Calculated properties

formula	symmetry	theory	pressure dependence ∂νi/∂P of the highest-frequency vibration [cm-1/GPa]	Gruneisen parameter of the highest phonon mode	lowest mode gamma of vibrations at 50 cm-1 or higher	bulk modulus of elasticity [GPa]	experimental value
AgTe3	Im-3m	r²SCAN+rVV10	7.8	3.80	1.9	59	-
rock-salt LuBi	Fm-3m	r²SCAN+rVV10	4.0	2.10	2.1	63	-
La2NiO4	Cmce	r²SCAN+U	8.5	1.71	-2.3	139	-
γ-AlTi	P4/mmm	DFT (r2SCAN)	4.9	1.78	1.56	113	AlTi (γ, P4/mmm): bulk modulus = 110 GPa (298 K)
GaBa₂F₈	P1̄	DFT (r2SCAN)	4.9	0.49	0.35	53	-
ScGa2	Imma	DFT (r2SCAN)	5.3	1.96	0.9	89	-
LuV6Sn6	P6/mmm	DFT (r2SCAN)	3.5	1.40	0.6	129	-
kesterite SnZnCuAgSe₄	-	r²SCAN+rVV10	5.8	1.61	-0.7	62	-